Simulation summary

Crystal	Space group	Theory	Calculated bandgap energy [eV]
BiSbSeTe2	R3m, no. 160	r2SCAN+D3(BJ)	0.3